Computed values

Cu3 S8 Ta2 Tl3 (space group No. 5), V_S defect, crystallographic site 4c, frac. coords. [0.17, 1.0, 0.93] / HSE06 (remark: further charges may be stable) / double acceptor level (−/2−) above E_v: 2.53 eV / double acceptor level (−/2−) below E_c: 0.09 eV
Ge1 Ni1 Zr1(001) (space group No. 62), Ni-terminated, with Ge beneath / r2SCAN / workfunction: 4.4 eV
rock-salt PbTe (space group Fm-3m), O on Te's site / r2SCAN+rVV10 with HSE06 band edges / emission bandwidth at 300 K for hole capture by a center of charge -2: 0.33 eV
Ba3 Lu4 O9 (space group No. 146), Zr_Lu defect, Wyckoff position 3a (0, 0, 0.3) / HSE06 (remark: further charges may be stable) / donor level (+/0) above E_v: 4.52 eV / donor level (+/0) below E_c: 0.57 eV
Ge2 S1 Se1(103) (space group No. 11), Se-terminated, with S beneath / r2SCAN+rVV10 / outward relaxation of surface Se atoms relative to the slab center: 0.07 Å
Ir1 Nb1 S4 (space group No. 31) / r2SCAN+rVV10 / formation energy from the elements: -0.9 eV atom⁻¹
LiBeP (space group P4/nmm), Yb on Li's site, in the growth that favours it most / r2SCAN with HSE06 band edges / defect formation energy E^f for a mid-gap Fermi level: 0.94 eV
O8 P2 Sr1 Zr1 (space group No. 2), O_i defect / r2SCAN with HSE06 band edges / ZPL position for electron capture by a center of charge -1: 3.09 eV / relaxation energy for electron capture in charge state -1: 1.93 eV / average phonon energy for electron capture in charge state -1: 86 meV / classical ΔE_b for nonradiative electron capture at charge -1: 0.18 eV / vertical emission energy for radiative electron capture by the -1 state: 1.17 eV / photoluminescence linewidth at 300 K for recombination of a conduction-band electron with the defect in charge state -1: 0.99 eV
double perovskite Sr2NdBiO6(11-3), terminated by O (out of 3 O), with 2 O (out of 3 O) and O beneath / r2SCAN (remark: 4f levels left out) / filled surface-state position with respect to the VB maximum: 0.89 eV / surface LUMO depth below the bulk conduction band minimum: 0.30 eV / average surface stress (f_xx + f_yy)/2 (positive in tension): 0.1 N/m
As1 Ga4 Sb3(101) (space group No. 121), terminated by a half-occupied layer of As, with Ga beneath, from the bulk band edges / HSE06 / electron affinity (EA): 3.9 eV
In3 Pt2(10-10) (space group No. 164), terminated by a half-occupied layer of In, with PtIn beneath / r2SCAN / outward relaxation of surface In atoms relative to the slab center: 0.04 Å
MnGa2F6 (space group C2/c), (010) surface, ending in 2 F over 2 F and 2 Ga, from the bulk band edges / HSE06 / ionisation energy: 8.0 eV
Ba3 Ge2 N2(20-1) (space group No. 11), Ba-terminated, with Ba and BaGeN beneath / r2SCAN+rVV10 / workfunction: 2.6 eV
barium copper sulfur fluoride (space group No. 129), S_F defect, optimal growth conditions for forming the defect / r2SCAN with HSE06 band edges (remark: further charges may be stable) / defect formation energy E^f for a mid-gap Fermi level: 2.05 eV
Ba2TmNbO6 (space group Fm-3m), Nb vacancy / r2SCAN with HSE06 band edges (remark: further charges may be stable; 4f levels left out) / transition level (3+/−) above E_v: 1.53 eV / transition level (3+/−) below E_c: 2.97 eV / transition level (−/5−) above E_v: 2.03 eV / transition level (−/5−) below E_c: 2.46 eV
RuC4O4 (space group Ibam), C vacancy, site 8j at 0.26 0.94 0 / HSE06 / acceptor level (0/−) above E_v: 1.31 eV / acceptor level (0/−) below E_c: 1.80 eV / double acceptor level (−/2−) above E_v: 2.00 eV / double acceptor level (−/2−) below E_c: 1.11 eV
In1 Sb1 Se1 (space group No. 8), I_Se defect, Wyckoff position 2a (0.89, 0, 0.22) / r2SCAN+rVV10 with HSE06 band edges (remark: further charges may be stable) / emission bandwidth at 300 K for hole capture by a center of charge -1: 0.28 eV
As1 Ir1 S4(100) (space group No. 12), S-terminated, with S and IrAs beneath / r2SCAN+rVV10 / outward relaxation of surface S atoms relative to the slab center: 0.01 Å
bridgmanite (magnesium metasilicate) (space group No. 62), (010) facet, O-terminated, with Si beneath, from the bulk band edges / HSE06 / electron affinity (EA): 0.9 eV
ZrNiSi (space group Pnma), (101) surface, ending in ZrSi over Zr / r2SCAN / γ_surf: 2.1 J/m²
H7 Li1 Mg2 Ru1 (space group No. 194), Ru_i defect, atomic chemical potentials pinned by the products of host decomposition / r2SCAN with HSE06 band edges / energy of formation for net charge +4 with the electron chemical potential at the VBM: -6.62 eV / energy of formation for net charge +3 with the electron chemical potential at the VBM: -4.09 eV / energy of formation for net charge +2 with the electron chemical potential at the VBM: -2.73 eV / energy of formation for net charge +1 with the electron chemical potential at the VBM: 0.05 eV / energy of formation for net charge 0 with the electron chemical potential at the VBM: 3.36 eV / energy of formation for net charge -1 with the electron chemical potential at the VBM: 7.27 eV
Cd1 Te3 Zn2 (space group No. 9), H_i defect / HSE06 / transition level (+/−) above E_v: 1.15 eV / transition level (+/−) below E_c: 0.86 eV
marcasite-type ruthenium diantimonide(001), terminated by a half-occupied layer of RuSb2, with RuSb2 beneath, from the bulk band edges / r2SCAN / ionisation energy: 4.5 eV
Cd1 O2 Zn1 (space group No. 33), V_O defect, Wyckoff position 4a (0.06, 0.61, 0.36) / HSE06 (remark: further charges may be stable) / transition level (2+/0) above E_v: 1.24 eV / transition level (2+/0) below E_c: 0.36 eV